Computed values

With r2SCAN+rVV10 shifted to the HSE06 gap, we obtain for Rb₃TbSc₂Se₆ in No. 12 a refractive index at 589 nm (perpendicular to the ab plane) of 2.39, a refractive index at 589 nm (along b) of 2.60 and a refractive index at 589 nm (along a) of 2.60.
Calculations on C₂₀H₂₈Br₂N₈ in No. 2 with r2SCAN+rVV10 yield an electrons per atom (filled shells, Br 4p) of 5.1 and a band centre from the valence band top (filled shells, Br 4p) of -1.92 eV.
Calculations on Cr2GeVS6 in R3 with DFT (r2SCAN) yield a bulk modulus of 95 GPa.
Calculations on TlCu(SO₄)₂ in No. 147 with r2SCAN shifted to the HSE06 gap yield a refractive index at 589 nm (across c) of 1.55 and a refractive index at 589 nm (along c) of 1.16.